Computed values

According to binary-encounter-Bethe (BEB) theory on G0W0 levels//ωB97X-D3(BJ), gaseous Mo(CO)3(CNMe) (name: tricarbonyl(methyl isocyanide)molybdenum) (remark: not checked against measurements) has an electron-impact ionization rate coefficient (Maxwellian electrons, kT = 2 eV) of 1.7e-15 m³/s, an electron-impact ionization rate coefficient (Maxwellian electrons, kT = 3 eV) of 8.8e-15 m³/s, an electron-impact ionization rate coefficient (Maxwellian electrons, kT = 5 eV) of 4.1e-14 m³/s and an electron-impact ionization rate coefficient (Maxwellian electrons, kT = 10 eV) of 1.8e-13 m³/s. According to binary-encounter-Bethe (BEB) theory on G0W0 levels//ωB97X-D3(BJ), gaseous SnHEt (name: ethylhydridotin) (remark: not checked against measurements) has an electron energy at the peak of the ionization cross section of 60 eV. At the HSE06 on r2SCAN+rVV10 geometries level, Hf$_{0.5}$Zr$_{0.5}$O$_{2}$:(Y,H) in the polar Pca2₁ phase, 6.25% cation-site Y and 3.12% anion-site H (zero external stress, single Hf$_{15}$Zr$_{15}$Y$_{2}$O$_{62}$H$_{2}$ SQS cell, concerted ferroelectric switching by O migration across the cation layers via Pbcm) shows a calculated band gap (at the transition state) of 5.76 eV. At the PBEsol on r2SCAN geometries level, rhodium interstitial in amorphous MgSiO$_{3}$ (defect charge 0, energetically preferred site of each cell, arithmetic mean over cells) (remark: not checked against measurements; a learned potential made the glass; the glass settled further in some cells) shows a solution energy (against bulk Rh) of 3.62 eV and a solution energy (against a free Rh atom) of -3.05 eV. According to DFT-r2SCAN, an O atom (bonded to 2 In and 2 Zn; 3.80 Å from the defect) at interstitial H (charge -1; as H on metal; nearest metals In at 1.8 Å, In at 1.9 Å, Zn at 2.9 Å, In at 3.0 Å and In at 3.2 Å) in In-Zn-O in the amorphous phase (In:Zn at. ratio 2:1) (remark: such values missed their lab check; a learned potential made the glass; usually not the lowest form at this charge) has a quadrupole coupling C_Q of ¹⁷O of -2.38 MHz and a field-gradient asymmetry η of 0.84. According to harmonic transition-state theory on r2SCAN+rVV10//rev-vdW-DF2, the reaction HCOOH* → CHOH* + O* on Mo(110) precovered with 2.7 CH2CHCH2 per nm² (1.12 nm² cell) (remark: the same calculation in rev-vdW-DF2 missed its lab check on clean surfaces' barriers) has a log10 of the forward rate constant in s⁻¹ (200 °C) of 8.7, a log10 of the forward rate constant in s⁻¹ (300 °C) of 9.5 and a log10 of the forward rate constant in s⁻¹ (400 °C) of 10.0. According to r2SCAN with a full core hole, an O atom (neighbours Ga at 1.82 Å (which has 4 O), Ga at 1.87 Å (4 O), Ga at 1.99 Å (5 O)) in a-In–Ga–Zn–O with cation ratio In:Ga:Zn = 1:4:1 (pristine structure from quench run 1, 1 eV line broadening, absolute energy scale set by the measured peak of ZnO) (remark: not checked against measurements; a learned potential made the glass) has a peak cross-section of the O K-edge absorption (1st of 2 peaks) of 1.01 Mb and a peak cross-section of the O K-edge absorption (2nd of 2 peaks) of 1.11 Mb. According to ωB97X-V, the transition state of the gas-phase ligand metathesis of WHCl$_{4}$ with SiH$_{4}$ yielding WH$_{2}$Cl$_{3}$ and SiH$_{3}$Cl (on the doublet potential energy surface) has a net spin population on the first reactant's atoms of 0.99.